Simulation summary

1. tetragonal Zn2Pd9W [P4/mmm, tetragonal], nickel incorporated on the palladium sublattice (site 2 of 4), 1 out of 36: PBEsol energy of substitution 0.45 eV
2. Hf2WTiO8 [Pm], Nb substituting for Hf (site 1 of 2), 1 in 4: PBEsol (remark: doubtful) energy of substitution 2.72 eV
3. CrCoPt2 [P4/mmm], Ir substituting for Co, 1 in 8: r2SCAN (remark: doubtful) energy of substitution -0.51 eV
4. Cu3Au-type Ir3Ti, palladium incorporated on the iridium sublattice, 1 out of 24: HSE06 energy of substitution 0.35 eV
5. tetragonal Cd6S5Se [P-4m2, tetragonal], indium incorporated on the cadmium sublattice (site 1 of 3), 1 out of 12: r2SCAN energy of substitution 1.00 eV
6. monoclinic ZrS3 [P2_1/m, monoclinic], tellurium incorporated on the zirconium sublattice, 1 out of 8: PET-OMat-S (machine-learned potential) (remark: doubtful: it includes the strain energy of another functional's geometry) energy of substitution 5.87 eV
7. Ca3Cu2Al7 [C2/m], Ag substituting for Cu, 1 in 6: HSE06 energy of substitution 0.20 eV
8. tetragonal Pd4La2Ge3Si [P-4m2, tetragonal], indium incorporated on the palladium sublattice (site 1 of 3), 1 out of 16: HSE06 energy of substitution 0.73 eV
9. HfTiCu2Ge4 [P4mm], Zr substituting for Ti, 1 in 4: r2SCAN energy of substitution -0.59 eV
10. CdI2-type HfTe2, nickel incorporated on the hafnium sublattice, 1 out of 9: r2SCAN+rVV10 energy of substitution 3.44 eV
11. trigonal MoNb2TaC2 [P3m1, trigonal], tin incorporated on the tantalum sublattice, 1 out of 4: SevenNet-0 (machine-learned potential) energy of substitution 2.72 eV
12. 6R-CaSi2 [R-3m, rhombohedral], strontium incorporated on the calcium sublattice, 1 out of 8: r2SCAN energy of substitution 0.14 eV